[DD-PBE0] F on O's site in amorphous InGaZnO4 of low density (5.53 g/cm³), at an O site originally bonded to Zn at 1.96 Å, In at 2.05 Å, In at 2.07 Å, Fermi level at the conduction band minimum, against ½F2 and ½O2 (remark: a learned potential made the glass; not checked against measurements; one site in one model): formation energy (charge +1) = -0.55 eV